Simulation summary

CrTi5Se6 [P-31m]; PBEsol+SOC; magnetization M 0.14 Bohr magnetons per atom